First-principles data

| Compound | Space group | System | Method | Remark | Result |
|---|---|---|---|---|---|
| initially clean monoclinic WO$_{3}$(001) with 5.5 HF per nm² adsorbed | - | periodic surface cell, 1.08 nm² in area | r²SCAN+rVV10 | from a provisional projection | mean ICOHP in the starting surface of the tungsten–oxygen back bonds that remain intact, surface W subsequently bonded to 1 added F -7.01 eV; mean ICOHP of the intact W–O back bonds after modification, for surface W bonded to 1 added F -7.12 eV |
| O interstitial near the SiO$_{2}$/4H-SiC(11$\bar{2}$0) interface | - | 1.7 Å into the 4H-SiC from interface 2, bonded to 3 Si at charge +2, bonded to 1 C + 1 Si at charge -2, Fermi level at the VBM of 4H-SiC, against O2 molecules | DFT-r2SCAN | one site in one model; not checked against measurements | E^f (q = 0) -1.56 eV |
| amorphous Ga-Zn-O with Ga:Zn = 1:1 | - | Zn atom (bonded to 4 O at 1.91 to 2.05 Å), quenched, defect-free, sample ID 3 | LAK on r²SCAN geometries | such values missed their lab check; a learned potential made the glass | ⁶⁷Zn quadrupole coupling C_Q (eQV_zz/h) -23.9 MHz |
| As$_{2}$Se$_{3}$ in the amorphous state | - | reaction Se-Se + HF → Se-F + H-Se of one molecule with one Se-Se bond, one bond chosen as typical (2.33 Å), attacked Se coordinated by 1 Se and 1 As, leaving Se by 1 Se and 1 As, angle to the bond 103° | r²SCAN+rVV10 | barely checked against measurements; a learned potential made the glass; probably about 0.2 eV too low, to judge by coupled cluster on molecules; the highest of 2 saddles | energy of the activated complex relative to the free gas and the bare glass 1.83 eV; ΔE‡ relative to the molecule's lowest minimum beside the bond 2.35 eV |
| 2H-WSe$_{2}$ (P63/mmc) with a substitutional Ti_W density of 6.7×10²⁰ cm⁻³ (4.17% of the W sublattice) | - | non-SOC calculation, bulk layered phase, ordered array of charge-neutral dopants, undoped lattice constants from r2SCAN+rVV10 | LAK on r²SCAN+rVV10 geometries | not checked against measurements; its carriers are neither clearly free nor bound | energy of the conduction valley at 0.25 of the way from K to H relative to the band edge in the undoped host 0.262 eV; doping-induced change in the separation from the CB minimum of the conduction valley at 0.25 of the way from K to H 0.003 eV; depth of the valence valley at K below the valence band edge in the undoped host 0.222 eV |
| near-interface Si vacancy in Si$_{4}$O$_{5}$N$_{2}$/Si(001) | - | 0.6 Å from interface 2 into the Si, bonds to 2 O and 2 Si | DFT-HSE06 | one site in one model; a metastable level; a nearby site is lower; a lower state of another sort isn't counted; the defect moves or rebonds away from this site; includes a wider rearrangement of the stack; its rebonding leaves an atom further out short of a bond; this method missed its lab check; includes rebonding | charge transition level above the Si VBM for -1 → 0, at the fixed geometry of the initial charge state 0.17 eV; Franck-Condon relaxation energy in charge state 0 after the vertical transition from -1 0.93 eV; configuration coordinate displacement ΔQ for the 0/-1 transition 20.6 amu^½ Å |
| the reaction Mo(NH2)(HI)I2* → Mo(NH2)I2* + HI* on Mo/N-terminated β-Mo2N(001) | - | - | optB88-vdW//rev-vdW-DF2 | the same calculation in rev-vdW-DF2 missed its lab check; close to its periodic image, so may depend on the cell's size | E$_{TS}$ − E$_{IS}$, with the adsorbed reactant as initial state 0.28 eV |
| bixbyite indium(III) oxide | No. 206 | Ru incorporated on the In sublattice, In site surrounded by 6 O atoms averaging 2.18 Å away, m$_{tot}$(q = +1) = 2 μB, m$_{tot}$(q = 0) = 1 μB | DD-r²SCAN | - | configuration coordinate displacement ΔQ for the +1/0 transition 1.40 amu^½ Å; max. atomic displacement, +1/0 0.13 Å |
| interstitial oxygen near the interface between amorphous HfO$_{2}$ and the underlying amorphous Al$_{2}$O$_{3}$ | - | d = 3.2 Å from interface 2 (a-HfO$_{2}$ side), Al_1Hf_1O_1 neighbour shell at q = +2, Al_1Hf_2 at q = -2 | DFT-HSE06 | one site in one model; its depth differs with its charge | total spin magnetisation in charge state -2 0.00 Bohr magnetons; O–Al bond length, the shortest bond of the O atom, in charge state -2 1.930 Å; IAO atomic charge of O for the defect in charge state -2 -0.79 e |
| reaction H2* → 2 H* on Ru/Si-terminated CsCl-type RuSi(110) precovered with 14.4 H per nm² | - | slab area 0.97 × 10⁻¹⁴ cm² per cell | harmonic transition-state theory on rev-vdW-DF2 | this method missed its lab check on clean surfaces' barriers; getting through the layer probably has a higher barrier | log10 of the forward rate coefficient in s⁻¹ at 200 °C 9.8; log10 of the forward rate coefficient in s⁻¹ at 300 °C 9.8; log10 of the forward rate coefficient in s⁻¹ at 400 °C 9.8; log10 of the reverse rate coefficient in s⁻¹ per surface site at 300 °C, for unit coverages of the reacting species 12.5; log10 of the probability of reaction per impinging gas molecule at 300 °C, provided the layer does not block it -1.8 |
| amorphous indium gallium zinc oxide with an atomic ratio of In:Ga:Zn = 2:1:3 | - | O atom (bonded to 2 Ga and 1 Zn; 3.09 Å from the defect) at an O vacancy (charge 0; the missing O was bonded to 2 In and 2 Zn; nearest metals In at 1.3 Å, Zn at 2.1 Å, In at 2.4 Å, Zn at 3.1 Å and Zn at 3.1 Å) | DFT-r2SCAN | such values missed their lab check; a learned potential made the glass | NQCC C_Q for ¹⁷O 4.95 MHz; quadrupole asymmetry parameter η 0.75 |
| amorphous Al$_{2}$O$_{3}$ with 7.2 OH groups/nm² | - | C atom (in a molecule with no bond to the surface; bonded to 3 C and Pt) of intact adsorbed Pt(MeCp)Me3, areal coverage of 0.90 per square nanometer | HSE06 ΔSCF on r²SCAN+rVV10 geometries | not checked against measurements; one small patch, and a learned potential made the glass; the surface is metastable, as it has a lower form | core-level C 1s binding-energy shift (relative to C bonded to 3 C and Pt in gaseous Pt(MeCp)Me3) -0.75 eV |
| HfZrO$_{4}$ (HZO) | No. 7 | La incorporated on the Zr sublattice complexed with W incorporated on the Hf sublattice, polar orthorhombic phase, Hf and Zr in alternate (001) planes, charge -2, spin 3/2, about C1 symmetry, nucleus: O with 1 Hf at 2.05 Å, 1 W at 2.11 Å, 1 Zr at 2.18 Å and 1 La at 2.83 Å, 2.11 Å from the atom with the most spin | r²SCAN on HSE06 geometries | the sign means little, as η is near 1 | ¹⁷O quadrupole coupling constant -1.92 MHz |
| the aqueous cleavage of the Ge-Ge bond of GeH-Ge at a corner of a ten-atom cage cut from germanium and capped with H, as on a (111) face (a cluster model of germanium) by OH⁻ | - | 3 further explicit waters, etchant at 1 mol/L, direct path with no adduct | ωB97M-V/C-PCM//B3LYP-D4 | this method missed its lab check; no saddle was found, so a constrained structure stands in for it | Gibbs free energy of the first transition state (Ge-O bond formation and Ge-Ge bond cleavage) relative to the separated reactants at 25 °C 77.1 kJ mol⁻¹ |
| AlF$_{3}$ (aluminium fluoride) | - | Al primary knock-on atom (PKA), α-AlF$_{3}$, 6-fold F-coordinated knock-on atom, 176-atom supercell, 0 K, kick direction about 3° from [0001], 52° from the nearest bond, impact parameter 1.4 Å to the F atom 1.1 Å ahead, a single 9.09 eV recoil event | r²SCAN molecular dynamics | - | instantaneous KE of the primary recoil (t = 4.09 fs) 7.84 eV; instantaneous KE of the primary recoil (t = 5.49 fs) 6.99 eV; instantaneous KE of the primary recoil (t = 8.33 fs) 5.12 eV; instantaneous KE of the primary recoil (t = 11.43 fs) 3.46 eV; instantaneous KE of the primary recoil (t = 17.04 fs) 1.74 eV; instantaneous KE of the primary recoil (t = 24.65 fs) 0.75 eV |
| O vacancy with 2 N in place of 2 O beside it near the interface of monoclinic HfO2(001) on amorphous SiO2 | - | within monoclinic HfO$_{2}$, 0.2 Å away from interface no. 1 | HISS | one site in one model; a metastable level in HSE06; involves a charge at which two N have bonded as N2 or its anion; the defect moves or rebonds away from this site; includes a wider rearrangement of the stack; the same calculation in HSE06 missed its lab check | height of the +3/+2 charge-state transition level above the valence band maximum of monoclinic HfO$_{2}$ 2.59 eV; height of the +2/+1 charge-state transition level above the valence band maximum of monoclinic HfO$_{2}$ 3.47 eV |
| monoclinic hafnia | - | Ti incorporated on the Hf sublattice complexed with a N interstitial, charge +2, spin 1/2, about C1 symmetry, nucleus: Ti with 7 O at 1.88 to 2.22 Å and 1 N at 2.59 Å, part of the defect, 2.59 Å from the atom with the most spin | DFT-HSE06 | not checked against measurements | ⁴⁷Ti quadrupolar coupling constant -34.8 MHz; η 0.79 |
| amorphous In-Ga oxide (In:Ga = 1:1) | - | O atom (bonded to 4 In; to 3 In without the defect; 2.94 Å from the defect) at interstitial H (charge -1; as H on metal; nearest metals In at 1.8 Å, In at 2.1 Å, In at 3.1 Å, Ga at 3.3 Å and Ga at 3.3 Å) | HSE06 on r²SCAN geometries | such values missed their lab check; a learned potential made the glass; usually not the lowest form at this charge; includes a lasting rearrangement of the glass | NQCC C_Q for ¹⁷O -4.38 MHz |
| decomposition of surface-bound SiClF to surface-bound SiCl and F on Si-terminated ZrSi$_{2}$(021) (c < a < b) | - | - | optB88-vdW//rev-vdW-DF2 | not checked against measurements | reaction energy E$_{rxn}$, non-interacting separate adsorbates -0.26 eV |
| rearranged form of hydroxylated hexagonal La2O3(0001), with OH | - | recoil ejection of OH from the surface, kick along the outward normal to the group OH as a whole, which has 2 O-La bonds to the surface and whose O lies 0.76 Å below the highest atom, 1.20 nm² cell at 0 K | PBEsol on r²SCAN geometries | not checked against measurements | energy to remove a neutral OH fragment to infinity without any relaxation 5.80 eV |
| TaSi$_{2}$ (tantalum disilicide) | No. 180 | Fe interstitial | optB86b-vdW on r²SCAN geometries | not checked against measurements | solution energy of Fe relative to bulk Fe 1.39 eV |
| third transition state in the aqueous cleavage of the Ge-O bond of Ge(OH)F2-OSiH3 (a cluster model of SiGe's oxide) by HF | - | 3 further explicit waters, etchant at 1 mol/L, associative path; at this point: 2 H transfers | B3LYP-D4/C-PCM | - | internuclear distance of the scissile Ge–O bond to the leaving group 1.935 Å; absolute value of the imaginary frequency 522 1/cm |
| Br-modified Cu(110) (5.6 Br nm⁻² added to the bare surface) | - | recoil ejection of Br from the surface, T = 0 K, cell area A = 0.72 nm², outward recoil ⊥ surface, outermost Br bound to 2 substrate Cu atoms | r²SCAN molecular dynamics | not checked against measurements | outward kinetic energy of escaped bromine (estimated, 3.989 eV recoil) 0.18 eV; outward kinetic energy of escaped bromine (estimated, 5.014 eV recoil) 1.31 eV |
| the gas-phase dissociative electron attachment e⁻ + SiMe2(NHtBu) → SiMe2⁻ + NHtBu | - | - | CCSD(T)//ωB97X-D3(BJ) | not checked against measurements | thermodynamic threshold (T = 0 K) 2.72 eV |
| amorphous In-Zn oxide (In:Zn = 1:2) | - | O atom (bonded to 3 In and 1 Zn; 2.97 Å from the defect) at interstitial H (charge -1; as H on metal; nearest metals Zn at 1.9 Å, In at 1.9 Å, Zn at 1.9 Å, Zn at 3.2 Å and Zn at 3.2 Å) | HSE06 on r²SCAN geometries | such values missed their lab check; a learned potential made the glass; usually not the lowest form at this charge; includes a lasting rearrangement of the glass | NQCC C_Q for ¹⁷O 3.75 MHz |
| hexagonal gallium(III) nitride | - | B incorporated on the Ga sublattice complexed with Fe incorporated on the Ga sublattice, charge -1, spin 2, about C1 symmetry, nucleus: Ga with 4 N at 1.91 to 1.97 Å, 3.19 Å from the atom with the most spin | DFT-HSE06 | the isotropic part lacks core polarization | A$_{iso}$(⁶⁹Ga) 8.35 MHz; dipolar hyperfine coupling T(⁶⁹Ga) (A∥ = A$_{iso}$ + 2T) 0.59 MHz |
| GeH(GeH$_{3}$)$_{2}$–OH + H$_{3}$PO$_{4}$ reaction in water (Ge–O cleavage, cluster model of Ge) | - | 3 additional explicit water molecules, 1 M etchant, associative mechanism | ωB97M-V/SMD//B3LYP-D4 | this method missed its lab check; no saddle was found, so a constrained structure stands in for it | ΔE$_{elec}$ of TS1 (Ge-O formation) vs. separated reactants -7.8 kJ mol⁻¹ |
| Σ3 (111) symmetric tilt grain boundary about the [1$\bar{1}$0] axis in CsCl-type NiAl, with Ti substituting for Ni | - | 1.76 at/nm² of solute | DFT-r2SCAN | not checked against measurements | segregation energy at the most favorable site relative to the corresponding bulk NiAl site, negative if segregating -0.71 eV |
| H$_{2}$O$_{2}$ oxidation of the Si-Si bond in SiH$_{3}$-SiH$_{3}$, a cluster model of silicon, in water | - | stepwise oxidation mechanism, 4 additional explicit waters, etchant concentration 1 mol/L | DLPNO-CCSD(T)/CBS//B3LYP-D4 plus ωB97M-V/SMD solvation | this method missed its lab check; in ωB97M-V/SMD it lies below a neighboring minimum, so is no barrier from that side | G(TS1) − ΣG(isolated reactants) at 25 °C (Si–O bond formation and 2 H transfers) 103.2 kJ mol⁻¹ |
| amorphous indium gallium zinc oxide with an atomic ratio of In:Ga:Zn = 4:2:3 | - | Ga atom (neighbours O at 1.82 and 1.97 Å; H at 1.68 Å; nearest metal Zn at 2.76 Å; 1.68 Å from the defect) with the most spin in its sphere at an O vacancy holding one H (charge 0; as H on metal; the missing O was bonded to 1 In, 1 Ga and 1 Zn; nearest metals Ga at 2.1 Å, Zn at 2.2 Å, In at 2.5 Å, Zn at 3.0 Å and Zn at 3.5 Å) | DFT-r2SCAN | a learned potential made the glass; it may ionize in a larger cell; this form is never the stable one in HSE06 | s-channel spin population in the atom's projector augmented-wave sphere 0.139 electrons; p-projected spin density integrated over the atomic PAW sphere 0.120 electrons; local d spin magnetization in the PAW sphere -0.001 electrons |
| monoclinic zirconium dioxide | - | C interstitial, net spin moment: 0 μB for charge +2, 1 μB for charge +1 | DFT-r2SCAN | one charge is never the lowest (negative U); such energies were too low in their lab check | E$_{em}$^vert (e⁻ capture, initial q = +2) 0.21 eV; vertical optical ionization energy, electron to the conduction band, initial charge state +1 2.83 eV |
| 3C-SiC | F-43m | interstitial N, 3C polytype, charge 0, C2v symmetry, local vibrational mode: the 3rd highest of 4 | DFT-r2SCAN | - | harmonic vibrational frequency 1036 1/cm; harmonic wavenumber after ¹⁴N → ¹⁵N isotopic substitution at the defect N atom 1011 1/cm |